Q: What does r²SCAN+rVV10 give for one Au atom on free-standing graphene with a single C vacancy, at 4% biaxial tension (where it lands, in a periodic sheet of 71 atoms)?
A: The work function (on the atom's side) is 4.35 eV.

Task: estimate the RPBE//r²SCAN+rVV10 result for initially bare RuAl(110), after adsorbing 16.0 H per nm² (1.00 nm² cell) (remark: r2SCAN+rVV10 missed its lab check on level shifts; r2SCAN+rVV10's magnetism here may be an artefact).
Answer: work function 4.80 eV and change in work function from the unmodified surface 0.22 eV

Q: What does PBEsol on rescaled r²SCAN geometries give for a free-standing 3.04 nm thick (100) film of Rh (Fm-3m) (16 atomic layers) (remark: this method missed its lab check on elements' work functions)?
A: The work function is 5.21 eV.

Q: What does rev-vdW-DF2 give for an adlayer of iPr-dad on Al/Ni-terminated NiAl(110) (1.64 nm² cell, iPr-dad: 1,4-diisopropyl-1,4-diazabutadiene)?
A: The work function (0.6 per nm²) is 4.12 eV, the mean Bader charge per adsorbate (0.6 per nm²) is -1.28 e, the work function (1.2 per nm²) is 3.62 eV, the mean Bader charge per adsorbate (1.2 per nm²) is -1.31 e, the work function (1.8 per nm²) is 3.29 eV and the mean Bader charge per adsorbate (1.8 per nm²) is -1.36 e.

Q: What does r2SCAN meta-GGA give for a freestanding [2-1-10]-oriented nanowire, 0.62 nm in diameter, of hexagonal ruthenium metal (P63/mmc) (6 atoms in one repeat length) (remark: this method missed its lab check on elements' work functions; magnetic here, unlike the bulk, perhaps spuriously)?
A: The work function is 4.34 eV.

Q: What does RPBE on rescaled r²SCAN geometries give for a free-standing 0.82 nm diameter [001] nanowire of TiSi (Pnma) (18 atoms per repeat, as Ti9Si9) (remark: this method missed its lab check on elements' work functions)?
A: The work function is 4.03 eV.

Task: estimate the rev-vdW-DF2 result for CN adlayer on Si-terminated Mo5Si3(110) (slab area 1.01 × 10⁻¹⁴ cm² per cell) (remark: the surface itself rearranges; at best metastable in rev-vdW-DF2; lies above a mixture of thinner and denser layers in rev-vdW-DF2).
Answer: work function (11.9 per nm²) 8.37 eV and mean Bader charge per adsorbate (11.9 per nm²) -0.93 e

Task: estimate the r²SCAN+rVV10 result for pseudomorphic Re on Pd(111) (2 monolayers) (remark: the slab's magnetism may be an artefact).
Answer: work function 5.10 eV, shortest distance from the first layer to substrate Pd 2.73 Å, Bader charge per atom of the first layer 0.24 e, magnitude of the top layer's Hirshfeld spin moment per atom 0.00 μB and top layer's d-band centre relative to the Fermi level -0.47 eV

Q: What does rev-vdW-DF2 give for Mo(110) slab with a CH adsorbate layer (slab area 1.12 × 10⁻¹⁴ cm² per cell) (remark: at best metastable in rev-vdW-DF2; lies above a mixture of thinner and denser layers in rev-vdW-DF2)?
A: The work function (12.5 per nm²) is 4.27 eV and the mean Bader charge per adsorbate (12.5 per nm²) is -0.80 e.

Task: estimate the r²SCAN+rVV10 result for pseudomorphic V on Al(100) (3 monolayers).
Answer: work function 3.75 eV, shortest distance from the first layer to substrate Al 2.69 Å, magnitude of the top layer's Hirshfeld spin moment per atom 1.33 μB and top layer's d-band centre relative to the Fermi level 0.78 eV

Q: What does r2SCAN meta-GGA give for an isolated 0.61 nm thick (111) slab of cubic cobalt disilicide (Fm-3m) (6 atomic planes, both surfaces ending in Si 0.77 Å above the adjacent Co plane as cut, ordered O overlayer adsorbed on the upper surface at a coverage of 8.2 atoms nm⁻²) (remark: this method missed its lab check on elements' work functions)?
A: The work function (mean of the top and bottom faces) is 6.25 eV.

Q: What does RPBE on rescaled r²SCAN geometries give for an isolated 1.06 nm thick (100) slab of cubic titanium mononitride (Fm-3m) (5-layer slab) (remark: this method missed its lab check on elements' work functions)?
A: The work function is 2.73 eV.